Computed values

reaction Ru(C6H6)(chd)* + O* → Ru(cyclo[CCHCHCHCHCH])(chd)* + OH* on Ru(0001), chd: 1,3-cyclohexadiene / r2SCAN+rVV10//rev-vdW-DF2 (remark: the same calculation in rev-vdW-DF2 missed its lab check) / activation barrier with respect to the separately adsorbed reactants: 1.58 eV
the reaction CH* + O* → OH* + C* on Rh(111) / r2SCAN+rVV10//rev-vdW-DF2 (remark: the same calculation in rev-vdW-DF2 missed its lab check; the slab's lower magnetic state isn't used) / activation barrier with respect to the separately adsorbed reactants: 1.93 eV
elementary step cyclo[C(CH2)CHCHCHCHCH]* + O* -> cyclo[C(CH)CHCHCHCHCH]* + OH* on the Mo(110) surface / rev-vdW-DF2 (remark: this method missed its lab check) / activation barrier with respect to the separately adsorbed reactants: 1.49 eV
the reaction IrCl* + H* → Ir* + HCl* on Ir(111) / RPBE//rev-vdW-DF2 (remark: only an estimate, as no saddle converged; the top lies below the separated reactants or products) / activation barrier with respect to the separately adsorbed reactants: 1.97 eV
the reaction Al(CH3CH(CH2)CH3)3* + IrCl(CO)3* → Al(CH3CH(CH2)CH3)3Cl* + Ir(CO)3* on Al/Ir-terminated IrAl(110) / rev-vdW-DF2 (remark: this method missed its lab check; only an estimate, as no saddle converged) / activation barrier with respect to the separately adsorbed reactants: 0.25 eV
the reaction CH2NCHC(CH2)O* + O* → CH2C(O)CHNCH* + OH* on Cu(111) / rev-vdW-DF2 (remark: this method missed its lab check) / activation barrier with respect to the separately adsorbed reactants: 1.05 eV
the reaction MoI4* + SiI3* → MoI3* + SiI4* on Si-terminated tetragonal MoSi2(112) / optB88-vdW//rev-vdW-DF2 (remark: the same calculation in rev-vdW-DF2 missed its lab check; close to its periodic image, so may depend on the cell's size; only an estimate, as no saddle converged) / activation barrier with respect to the separately adsorbed reactants: 0.53 eV